Calculated properties

formula, space group, functional, m_e* [mₑ]
CdB₂F₈, C2/c, r2SCAN meta-GGA, 0.85
BaIrF₆ (barium hexafluoroiridate(IV)), R3̄, r2SCAN meta-GGA, 9.00
SnZnK₂Se₄, I4̄2m, r2SCAN+rVV10, 0.59
VHO, F4̄3m, r2SCAN meta-GGA, 1.90
CuInZrS3, Cmcm, r2SCAN meta-GGA, 0.78
Pb₂AgLiBr₆, R3, r2SCAN+rVV10, 1.50
CrCoMgS₄, Imma, r2SCAN meta-GGA, 0.78
Fr2NaScF6, Fm-3m, r2SCAN meta-GGA, 24.00
SnCu₆O₈, Fm3̄m, r2SCAN meta-GGA, 2.60
InY₃S₆, Cmc2₁, r2SCAN meta-GGA, 1.00
FePO₄ (iron phosphate), P1̄, r2SCAN+U, 42.00
In₄RbBr₅, I4/m, r2SCAN+rVV10, 0.44
C₁₃H₉BrF₅N, Pc, r2SCAN+rVV10, 3.30
Sn₂MgPbBr₈, P2/m, r2SCAN+rVV10, 0.60
KBrF₆ (potassium hexafluorobromate), R3̄m, r2SCAN meta-GGA, 4.60
MoDyO₄Br, P1̄, r2SCAN meta-GGA, 1.80
RhCa₂NaO₄, Cmmm, r2SCAN meta-GGA, 0.85
RbPm2F7, Cmmm, r2SCAN meta-GGA, 0.60
OsLiRbCl₆, P312, r2SCAN+rVV10, 9.10
BeLuRbS₃, Cmcm, r2SCAN meta-GGA, 0.60
C₁₄H₁₀CdO₆, P2/c, r2SCAN+rVV10, 3.40
Cu₂TlO₄, C2/c, r2SCAN meta-GGA, 0.96
ZnHg₂S₃, P3m1, r2SCAN meta-GGA, 0.07
Ba₂Te₃O₁₀, C2/m, r2SCAN meta-GGA, 1.00
RhNaK₂H₆, P3̄m1, r2SCAN meta-GGA, 0.81
Ag2C2O5, P1, r2SCAN meta-GGA, 0.62
InY₃K₄S₈, R3̄m, r2SCAN+rVV10, 0.35
Zn₃Cr₄P₆O₂₄, P1̄, r2SCAN+U, 5.30
Ni₃Ta₂Se₈, Pbam, r2SCAN meta-GGA, 0.64
C12H8N4O9, P-1, r2SCAN+rVV10, 7.20
C₁₇H₁₃ClFNO₃, P1̄, r2SCAN+rVV10, 12.00
C₁₂H₁₂CoS, C2, r2SCAN+rVV10, 6.40